First-principles data

PBEsol+D3(BJ) gives a freestanding sheet of TeO3 an electron affinity of 6.47 eV. GGA-PBEsol gives Ti_{Y} in y-Y2Si2O7 (sublattice concentration 1/8) a substitution energy of 3.52 eV.